Formula	Space group	Case	Theory	Remark	Change in the cell's net magnetic moment due to a single nitrogen interstitial [Bohr magnetons]
TlNi5Pr12	Immm	nitrogen interstitial	r²SCAN	4f moments left out	0.00